Computed values

Q: What does r2SCAN ΔSCF on r2SCAN+rVV10 geometries give for a C atom (in a molecule with no bond to the surface; bonded to H, 2 C and Ru; C-C 1.44 to 1.52 Å, C-Ru 2.16 Å; one of 4 alike) of intact adsorbed (benzene)(1,3-cyclohexadiene)ruthenium on silanol-terminated SiO₂ (α-cristobalite, (101) face) with 4.9 single ≡Si–OH sites per nm² (0.61 nm⁻² coverage) (remark: not checked against measurements)?
A: The core-level C 1s binding-energy shift (relative to C bonded to H, 2 C and Ru in gaseous Ru(C6H6)(chd), 1.43, 1.52 and 2.16 Å from its heavy neighbours) is 0.24 eV, the initial-state part of the C 1s shift (relative to C bonded to H, 2 C and Ru in gaseous Ru(C6H6)(chd), 1.43, 1.52 and 2.16 Å from its heavy neighbours) is 0.85 eV and the final-state (screening) part of the C 1s shift (relative to C bonded to H, 2 C and Ru in gaseous Ru(C6H6)(chd), 1.43, 1.52 and 2.16 Å from its heavy neighbours) is -0.61 eV.

Q: What does r2SCAN on r2SCAN+rVV10 geometries give for intact adsorbed CO on 0.25 ML O(fcc)/Ir(111)-(2×2) (0.98 nm⁻² coverage)?
A: The Φ (with adsorbate) is 5.85 eV.

Q: What does r2SCAN+rVV10 give for a pseudomorphic Nb film on Al(100) (2 ML)?
A: The work function, φ is 4.73 eV, the minimum interatomic distance between the first monolayer and substrate Al is 2.87 Å, the abs(μ_spin) per atom (Hirshfeld, top layer) is 0.00 μ_B and the top-layer d-band center, εd − EF is 0.86 eV.

Task: estimate the r2SCAN+rVV10 result for a vacuum-separated HfO₂ (001) slab containing 6 cation planes and constructed from the non-centrosymmetric orthorhombic structure (space group Pca2_1) (c as the polar axis, (1×2) cell, adsorbates: 2 OH⁻ (positive face) and 2 H⁺ (negative face), defects per 52 Å² cell: 2 Lu_Hf and 1 V_O, dopant site: outermost cation layer at the positive polar face) (remark: not checked against measurements; includes a lasting rearrangement of the host).
Answer: solution energy (taking up bixbyite Lu2O3 and giving off monoclinic HfO2) -0.069 eV per Lu

Task: estimate the HSE06 (partly with r2SCAN force constants) + T-matrix and Boltzmann transport result for Ni on C's site in C [Fd-3m] (charge -1, 3 unpaired electrons, no free-carrier scattering) (remark: the same calculation in r2SCAN missed its lab check on dopants that give free carriers; leaves out scattering by the defect's spin or reorientation; from a small supercell, whose images affect the defect strongly).
Answer: 300 K lattice thermal conductivity at a defect density of 1E17 cm-3 2590 W/mK, κph (T = 300 K, n_def = 1 × 10¹⁸ cm⁻³) 2420 W/mK, 300 K lattice thermal conductivity at a defect density of 1E19 cm-3 1720 W/mK and κ_latt(300 K) at a defect concentration of 1×10²⁰ cm⁻³ 669 W/mK

Task: estimate the r²SCAN result for polar orthorhombic (Pca21) Hf0.5Zr0.5O2 with Gd on 6.25% of the cation sites and compensating vacancies on 1.56% of the O sites ((001) film at -2% biaxial strain, one quasi-random Hf15Zr15Gd2O63 cell, lowest unconstrained path found for polarization reversal in 32 formula units) (remark: not checked against measurements; the path passes a structure below both polar states).
Answer: polarization reversal barrier 28.3 meV per formula unit

Q: What does r²SCAN give for an O atom (bonded to 2 In and 1 Zn; 3.71 Å from the defect) at an O vacancy (charge 0; the missing O was bonded to 2 In and 1 Zn; nearest metals In at 1.7 Å, In at 2.0 Å, Zn at 2.6 Å, Ga at 3.4 Å and Ga at 3.7 Å) in amorphous InGaZnO4 (remark: not checked against measurements; a learned potential made the glass; with the core hole its sign may differ)?
A: The O 1s binding energy shift in the initial-state approximation, relative to the O mean in the pristine film is -0.35 eV and the ΔEB(O 1s, initial state) with respect to the same site in the defect-free cell is -0.09 eV.

Task: estimate the transition-state theory on r2SCAN+rVV10 result for a Ru adatom on Au(111) (remark: this method missed its lab check on barriers).
Answer: Γ_hop per path in the easiest direction at 25 °C 8.6e+10 s⁻¹

Q: What does ωB97M-V/SMD//B3LYP-D4 give for the cleavage of the Si–Ge bond by aqueous OH⁻ in the SiH(GeH₃)F-GeH₃ cluster model of SiGe (3 additional explicit water molecules, 1 M etchant, associative pathway, not the lowest path found) (remark: this method missed its lab check; rough, as a constrained structure stands in for a saddle; ωB97M-V's barriers for Ge and SiGe are far above those from measured etch rates)?
A: The free energy of activation ΔG_act (25 °C, max. rise from reactants or any prior minimum) is 42.7 kJ/mol.

Q: What does harmonic transition-state theory on RPBE//rev-vdW-DF2 give for *CH₃CH₂CH₂CH → *CH₃CH₂CH₂C + *H over Ni(111)?
A: The base-10 logarithm of the forward reaction rate constant in s⁻¹ at 200 °C is 13.0, the base-10 logarithm of the forward reaction rate constant in s⁻¹ at 300 °C is 13.1, the base-10 logarithm of the forward reaction rate constant in s⁻¹ at 400 °C is 13.1 and the log10 kb (s⁻¹ per site, unit coverages) at 300 °C is 7.6.

Q: What does one-shot HSE06 on r2SCAN+rVV10 orbitals and geometries give for an m-HfO₂ (010) slab in vacuum (P21/c, 3 cation layers) (clean surface) (remark: not checked against measurements; it may have no barrier to the lower form; only metastable; the k-mesh can miss a band edge)?
A: The average ionization potential of the two surfaces is 8.46 eV, the electron affinity E_vac − EC (avg. of both sides) is 3.38 eV and the theoretical bandgap energy (counting any surface states) is 5.07 eV.

Q: What does LAK give for L12 ZnPt₃ (DFT-r2SCAN optimised crystal structure)?
A: The ⟨vF⟩ is 5.98 ×10⁵ m/s.

Q: What does LAK on r2SCAN geometries give for a Ga atom (neighbours O at 1.84, 1.86, 1.86 and 1.87 Å; nearest metal Zn at 2.82 Å; 5.17 Å from the defect) at an O vacancy holding one H (charge 0; as H on metal; the missing O was bonded to 3 Ga; nearest metals Ga at 1.7 Å, Ga at 2.2 Å, Ga at 2.4 Å, Ga at 3.1 Å and Zn at 3.5 Å) in amorphous Ga-Zn oxide (Ga:Zn = 5:1) (remark: not checked against measurements; a learned potential made the glass; the isotropic part lacks core polarization; this form is never the stable one in HSE06)?
A: The isotropic hyperfine coupling a_iso of gallium-69 is 107 MHz, the principal value of A(⁶⁹Ga) with the smallest magnitude is 103 MHz, the intermediate-magnitude principal value of the ⁶⁹Ga hyperfine tensor is 104 MHz and the largest-magnitude ⁶⁹Ga A-tensor principal component is 113 MHz.

Task: estimate the detailed balance with unit sticking on r2SCAN+rVV10//rev-vdW-DF2 result for Al(C2H5)2(EtCp) adsorbed on Al-terminated RuAl(100) (remark: the same calculation in rev-vdW-DF2 missed its lab check on binding energies).
Answer: lg(k_des/s⁻¹) at T = 200 °C 1.8, lg(k_des/s⁻¹) at T = 300 °C 5.0 and lg(k_des/s⁻¹) at T = 400 °C 7.2

Q: What does HSE06 give for interstitial H near the HfO₂/Si(001) interface (0.6 Å into the Si from interface 1, the upper (001) face of Si against HfO2, bonded to 1 O at charge +1, bonded to 1 Hf + 1 Si at charge -1) (remark: one site in one model; this method missed its lab check)?
A: The A_iso(29Si) of the atom with the highest spin population, q = 0 is -193.4 MHz.

Task: estimate the a mean-field microkinetic model on r2SCAN+rVV10//rev-vdW-DF2 (worse than guessing on published processes) result for thermal ALD of Mo on Mo(110) using MoO₂I₂ and (CH₃)₃CNH₂ (doses: 10 Pa for 2 s then 100 Pa for 10 s, with 5 s purges) (remark: this model missed its lab check; saturation is unsure, as dense layers rebuild the surface; no growth of Mo, with solid MoO2 favoured; that may be false, as this functional puts deposition too far uphill).
Answer: net Mo atom uptake per ALD cycle at 100 °C 0.00 atoms/nm² and net Mo atom uptake per ALD cycle at 400 °C 0.00 atoms/nm²

Task: estimate the HSE06 on r2SCAN geometries (VASP) result for interstitial Ag at the intrinsic stacking fault on (111) in cubic Si [No. 227] (charge q = +1, vs. its ground-state bulk site) (remark: not checked against measurements).
Answer: relative energy of the site adjacent to 6 silicon atoms at a distance of 1.6 Å from the middle of the fault -0.266 eV

Task: estimate the r2SCAN with HSE06 band edges result for substitutional Ru on the Nb site in trigonal NbLiO₃ (under the most favourable growth conditions for the dopant, Δμ_Ru = -1.39 eV and Δμ_Nb = -7.72 eV relative to the elemental phases) (remark: not checked against measurements).
Answer: defect formation energy at the valence band maximum (q = +3) -3.84 eV, defect formation energy at the valence band maximum (q = +2) -2.59 eV, defect formation energy at the valence band maximum (q = +1) -1.12 eV, defect formation energy at the valence band maximum (q = 0) 0.61 eV, defect formation energy at the valence band maximum (q = -1) 3.80 eV and defect formation energy at the valence band maximum (q = -2) 7.33 eV

Q: What does PBEsol give for a pseudomorphic Nb film on Ag(110) (remark: the same calculation in r2SCAN+rVV10 missed its lab check on wetting)?
A: The differential formation energy per atom of monolayer 1, unstrained bulk metal reference (wetting if negative) is 1.97 eV, the energy cost per atom of growing monolayer 2 from strain-free bulk metal is -0.20 eV, the energy cost per atom of growing monolayer 3 from strain-free bulk metal is 0.03 eV, the Δγ for the first monolayer, bulk-metal reference is 2.71 J m⁻² and the overlayer-to-subsurface energy difference per atom, E_sub − E_surf, for the first ML capped by one substrate layer is -0.84 eV.

Task: estimate the transition-state theory on r2SCAN+rVV10 result for the reaction O-[C4H12NSi]* + MoCl5 → O-MoCl4* + [C4H12NSi]Cl* at a full inhibitor layer of bis(dimethylamino)dimethylsilane (bound by SiMe2(NMe2)2 + H* → SiC4H12N* + C2H7N; 1.9 per nm²), less one molecule per cell, on amorphous RuO₂ film on Ru(0001) bearing 3.8 OH/nm² (model of the native oxide on Ru) (supercell area 1.57 nm², p_gas = 10 Pa) (remark: not checked against measurements; a lower path may exist; from a constrained structure, not a true saddle; its electronic state is in doubt; one patch of a glass that a learned potential made; with estimated vibrations).
Answer: Arrhenius activation energy for reaction from the adsorbed state (400 °C) 5.57 eV, log10 of the prefactor of the reaction from the adsorbed state in s⁻¹ at 400 °C 13.2 and decadic logarithm of the rate coefficient in s⁻¹ for reaction out of the adsorbed state at 400 °C -28.5

Task: estimate the HSE06 on r2SCAN+rVV10 geometries result for TiO₂ (rutile) (epitaxial (111) film, -2% in-plane biaxial strain, C2/m symmetry) (remark: not checked against measurements).
Answer: theoretical bandgap energy 3.43 eV

Q: What does ωB97M-V//r2SCAN+rVV10 give for the reaction Ge-H* + Ge2H6 → Ge-GeH3* + GeH4 on Ge(100)-(2×1) with H-Ge-Ge-H surface dimers (one H per dimer atom) (in-plane cell area 1.28 nm²) (remark: r2SCAN+rVV10 missed its lab check on barriers; a lower path may exist)?
A: The surface reaction barrier starting from the adsorbed state is 2.78 eV and the saddle-point energy relative to the isolated reactants is 2.27 eV.

Q: What does PBE0-D3(BJ)//ωB97X-D3(BJ) give for the electron-impact fragmentation of TaCl₄Br gas into the cation TaCl₄⁺ and the atomic anion Br⁻ (remark: not checked against measurements)?
A: The thermochemical threshold at 0 K is 6.84 eV.

Task: estimate the PBEsol + Boltzmann transport result for L12 AgPt₃ (remark: the same calculation in r2SCAN missed its lab check).
Answer: electron mean free path λ at 295 K, from the ρλ product and the phonon-limited resistivity 8.88 nm and current-weighted mean electron scattering length λ_mfp at 295 K 11.7 nm